Within HSE06 on r2SCAN geometries, Zr-substituted GaAs (F-43m, Ga-site dopant fraction 6.25%, dopant concentration 1.4×10²¹ cm⁻³) (neutral dopants in a periodic supercell, undoped r2SCAN lattice parameters, without SOC) (remark: not checked against measurements) is found to have a root-mean-square matrix element for electron scattering by dopants, multiplied by the cell volume, at wavevector transfer 1.11 Å⁻¹ and 0.41 eV from the band edge of 73 eV Å³.
N-substituted InP (F-43m, P-site dopant fraction 6.25%, dopant concentration 1.2×10²¹ cm⁻³) (periodically arranged neutral impurities, cell dimensions from r2SCAN+rVV10 for the undoped crystal, no spin-orbit interaction) was studied in HSE06 on r2SCAN geometries (remark: not checked against measurements), where its root-mean-square matrix element for electron scattering by dopants, multiplied by the cell volume, at wavevector transfer 1.07 Å⁻¹ and 0.81 eV from the band edge equals 130 eV Å³.
In2O3 in the Ia-3 structure with 1.04% substitution of O by H (4.8×10²⁰ cm⁻³) (neutral dopants in a periodic supercell, undoped r2SCAN lattice parameters, without SOC) was studied in TASK on r2SCAN geometries (remark: not checked against measurements), where its root-mean-square matrix element for electron scattering by dopants, multiplied by the cell volume, at wavevector transfer 0.54 Å⁻¹ and 0.99 eV from the band edge equals 150 eV Å³.
chlorine-doped TiO2 in the anatase (I41/amd) structure (Cl on 3.12% of O sites, 1.8×10²¹ Cl atoms per cm³) (neutral dopant superlattice, lattice fixed at the undoped r2SCAN value, Cs site, without SOC) was studied in HSE06 on r2SCAN geometries (remark: not checked against measurements), where its root-mean-square matrix element for electron scattering by dopants, multiplied by the cell volume, at wavevector transfer 0.66 Å⁻¹ and 0.12 eV from the band edge equals 35 eV Å³.
Within TASK on r2SCAN geometries, hydrogen-doped c-SrTiO3 (Pm-3m) (H on 2.08% of O sites, 1.0×10²¹ H atoms per cm³) (neutral dopants in a periodic supercell, undoped r2SCAN lattice parameters, without SOC) (remark: not checked against measurements) is found to have a root-mean-square matrix element for electron scattering by dopants, multiplied by the cell volume, at wavevector transfer 0.80 Å⁻¹ and 0.09 eV from the band edge of 2 eV Å³.
AlSb (F-43m) with O on 3.12% of the Sb sites (5.4×10²⁰ cm⁻³) (periodic array of neutral dopants, at the undoped r2SCAN+rVV10 lattice, site symmetry 3m, no spin-orbit coupling) was studied in TASK on r2SCAN geometries (remark: not checked against measurements), where its root-mean-square matrix element for electron scattering by dopants, multiplied by the cell volume, at wavevector transfer 1.02 Å⁻¹ and 0.02 eV from the band edge equals 110 eV Å³.
Within r²SCAN, rhombohedral (R3m) InGaZnO4 in which 4% of the Ga is replaced by Ge ([Ge] = 4.9×10²⁰ cm⁻³) (Ga and Zn on separate crystal planes, periodically arranged neutral dopants, cell fixed to the undoped r2SCAN one, spin-orbit interaction omitted) (remark: not checked against measurements) is found to have a root-mean-square matrix element for electron scattering by dopants, multiplied by the cell volume, at wavevector transfer 0.50 Å⁻¹ and 0.80 eV from the band edge of 97 eV Å³.
Within TASK on r2SCAN geometries, GaAs (F-43m) with Zr on 1.56% of the Ga sites (3.4×10²⁰ cm⁻³) (periodic array of neutral dopants, at the undoped r2SCAN lattice, no spin-orbit coupling) (remark: not checked against measurements) is found to have a root-mean-square matrix element for electron scattering by dopants, multiplied by the cell volume, at wavevector transfer 0.96 Å⁻¹ and 0.43 eV from the band edge of 59 eV Å³.
Within TASK on r2SCAN geometries, R-3c α-Ga2O3 with 1.56% In_Ga (In concentration 6.5×10²⁰ cm⁻³) (neutral dopants in a periodic supercell, undoped r2SCAN lattice parameters, without SOC) (remark: not checked against measurements) is found to have a root-mean-square matrix element for electron scattering by dopants, multiplied by the cell volume, at wavevector transfer 0.59 Å⁻¹ and 1.04 eV from the band edge of 27 eV Å³.
Within r²SCAN, rutile GeO2 (P42/mnm) doped with Hf on 6.25% of the Ge sites (2.2×10²¹ cm⁻³) (neutral dopants in a periodic supercell, undoped r2SCAN lattice parameters, without SOC) (remark: not checked against measurements) is found to have a root-mean-square matrix element for electron scattering by dopants, multiplied by the cell volume, at wavevector transfer 0.90 Å⁻¹ and 1.89 eV from the band edge of 19 eV Å³.
Within HSE06 on r2SCAN geometries, wz-CdSe (P6_3mc) with Cl substituting on 6.25% of the Se sites, 1.1×10²¹ cm⁻³ (periodically arranged neutral impurities, cell dimensions from r2SCAN+rVV10 for the undoped crystal, no spin-orbit interaction) (remark: not checked against measurements) is found to have a root-mean-square matrix element for electron scattering by dopants, multiplied by the cell volume, at wavevector transfer 0.45 Å⁻¹ and 0.98 eV from the band edge of 61 eV Å³.
bulk GaN (P63mc) in which zirconium occupies 2.78% of the gallium positions (impurity density 1.2×10²¹ cm⁻³) (neutral dopants in a periodic supercell, undoped r2SCAN lattice parameters, without SOC) was studied in TASK on r2SCAN geometries (remark: not checked against measurements), where its root-mean-square matrix element for electron scattering by dopants, multiplied by the cell volume, at wavevector transfer 0.61 Å⁻¹ and 1.21 eV from the band edge equals 17 eV Å³.